DFT results

At the WC level, a (11-20)-oriented surface of InAlBAs3 (P3m1) (7.9 Å film) (remark: doubtful: it includes the strain energy of another functional's geometry) shows a surface energy per unit area of 0.44 J/m².
According to DFT (PBE), the (11-20) surface of InAlPSb (P3m1) (4.3 Å film) has a surface energy per unit area of 0.26 J/m².